Simulation summary

Mn4Fe2Pb3Ge3 (Pmmm), (1,1) superlattice / HSE06 / calculated energy band gap 0.0 eV